Simulation summary

Formula & System & Theory & Result \\
\hline
clean MgO(100) surface & O atom (bonded to C and Si, and to Mg of the surface; one of 4 alike) of intact adsorbed Si(OEt)4, at a coverage of 0.71/nm² & r2SCAN on r2SCAN+rVV10 geometries & Bader charge of O (ground state) -1.39 e; Bader charge of O (with the core hole, counting its charge) -0.81 e; adsorbate's gain of Bader electrons with the core hole (which overstates the charge transfer) 0.12; range of the initial-state O 1s shifts over the like atoms (highest less lowest) 0.06 eV \\
monoclinic HfO$_2$ & Sn-Cu pair (Sn$_{Hf}$–Cu$_{i}$), net charge +3 e & r2SCAN & Bader charge of O (one atom 3.6 Å from the defect's centre) -1.17 e; Bader charge of O (one atom 3.7 Å from the defect's centre) -1.33 e; Bader charge of Hf (one atom 3.8 Å from the defect's centre) 2.61 e; Bader charge of O (one atom 4.1 Å from the defect's centre) -1.34 e \\